crystal & symmetry & case & functional & remark & change in work function (Φ − Φ$_{clean}$) [eV] \\
\hline
Mo & Im$\bar{3}$m & solute Si on the (110) surface, Si embedded in the topmost layer midway between steps, replacing one Mo, Si–Si spacing 8.1 Å parallel to the steps, which run along [1$\bar{1}$1] between 11.5 Å terraces on non-reconstructed vicinal (5 4 $\bar{1}$) & GGA-PBEsol & converged only to about 0.04 eV & -0.03 \\